{"formula": "triclinic ordered In₀.₅Ga₀.₅P₀.₅Sb₀.₂₅As₀.₂₅", "sg": "P1", "xc": "r2SCAN", "energy per atom referenced to the Pm-ordered phase with 62% unlike pairs [meV atom⁻¹]": 11.02}
{"formula": "trigonal Bi1 Sb1 Te2", "sg": "P3m1", "case": "+2.4% uniaxial strain along [1-100]", "xc": "MACE-MPA-0+D3(BJ) (machine-learned potential)", "volume per atom [Å³ per atom]": 33.4}